tetragonal ordered Mg0.5Cd0.5Te (P-4m2), +2.4% [001] uniaxial strain by SevenNet-l3i5 (machine-learned potential) -> ΔE vs. the undeformed cell 1.267 meV atom⁻¹, uniaxial stress (tension positive) 0.493 GPa
tetragonal FePt2Ni (P4/mmm), +2% [001] uniaxial strain by EAM (force field) -> ΔE vs. the undeformed cell 1.017 meV atom⁻¹, uniaxial stress (tension positive) 1.365 GPa
kagome LuMn6Sn6 (P6/mmm), +1% biaxial strain parallel to (0001) by MACE-MPA-0 (machine-learned potential) -> ΔE vs. the undeformed cell 1.734 meV atom⁻¹, mean in-plane stress (negative in compression) 1.485 GPa
rhombohedral BiRuFe2O6 (R3), +5.4% [0001]/[1-100] shear strain by CHGNet 0.3.0 (machine-learned potential) -> ΔE vs. the undeformed cell 3.116 meV atom⁻¹, shear stress τ 1.494 GPa
orthorhombic Ru5Si3 (Pbam), +1.6% biaxial strain parallel to (001) by DFT (PBEsol) -> ΔE vs. the undeformed cell 7.335 meV atom⁻¹, mean in-plane stress (negative in compression) 5.702 GPa
hexagonal Pt2Si, +2.4% biaxial strain in (0001), no Poisson relaxation by MACE-MPA-0 (machine-learned potential) -> ΔE vs. the undeformed cell 18.71 meV atom⁻¹, mean in-plane stress (negative in compression) 9.124 GPa
rhombohedral SrHfC3N6 (R3), +0.75% [0001]/[1-100] shear strain by PET-OMAD-S (machine-learned potential) -> ΔE vs. the undeformed cell 0.063 meV atom⁻¹, shear stress τ 0.174 GPa
W2MoS3Se3, sheet, +2.4% uniaxial strain in its plane, at right angles to a shortest lattice vector, other dimensions held by Stillinger-Weber (force field) -> ΔE vs. the undeformed cell 6.151 meV atom⁻¹, uniaxial stress (tension positive) 2.706 N/m
tetragonal ordered AlP0.5As0.5 (P-4m2), +2% strain along the [110] axis, no transverse cell relaxation by DFT (PBE) -> ΔE vs. the undeformed cell 3.083 meV atom⁻¹, uniaxial stress (tension positive) 2.258 GPa
high quartz (SiO2), +1.5% [1-100] uniaxial strain by BKS (force field) -> ΔE vs. the undeformed cell 1.309 meV atom⁻¹, uniaxial stress (tension positive) 2.058 GPa
hexagonal Li7Mg (P-6m2), +0.8% biaxial strain parallel to (0001) by DFT (PBEsol) (remark: doubtful: the k-mesh, or the interpolation on it, may be too coarse) -> ΔE vs. the undeformed cell 0.433 meV atom⁻¹, mean in-plane stress (negative in compression) 0.296 GPa
hexagonal MgS (P63mc), -1% biaxial strain parallel to (0001) by DFT (PBEsol) -> ΔE vs. the undeformed cell 1.408 meV atom⁻¹, mean in-plane stress (negative in compression) -1.008 GPa
Ag2ZnGeS4 (I-4), +1.5% biaxial strain in the (001) plane, other dimensions held by DFT-LDA -> ΔE vs. the undeformed cell 4.211 meV atom⁻¹, mean in-plane stress (negative in compression) 2.446 GPa
orthorhombic ordered Sn0.5Si0.5O2 (Cmmm), +3% biaxial strain in (001), no Poisson relaxation by DFT (PBEsol) -> ΔE vs. the undeformed cell 25.21 meV atom⁻¹, mean in-plane stress (negative in compression) 12.87 GPa
trigonal Sc2AlN3 (P-3m1), +1% [11-20] uniaxial strain by rVV10 -> ΔE vs. the undeformed cell 1.094 meV atom⁻¹, uniaxial stress (tension positive) 3.276 GPa
cubic CaMgFeH6 (F-43m), -1.5% biaxial strain parallel to (110) by SevenNet-0 (machine-learned potential) -> ΔE vs. the undeformed cell -0.250 meV atom⁻¹, mean in-plane stress (negative in compression) -1.049 GPa